Computed values

Formula & Symmetry & System & Method & Remark & Formation energy with Fermi level in mid gap [eV] & Most stable charge with Fermi level in mid gap [e] \\
\hline
2H-molybdenum disulfide & P63/mmc & interstitial carbon atom, using elemental reference phases for the atomic chemical potentials & rev-vdW-DF2 with HSE06 band edges & a lower state may be missing; not checked against measurements & 3.47 & -1 \\
tetragonal barium titanate & - & titanium-site magnesium, using elemental reference phases for the atomic chemical potentials & rev-vdW-DF2 with HSE06 band edges & the perfect host is probably unstable at 0 K; not checked against measurements & 3.51 & -2 \\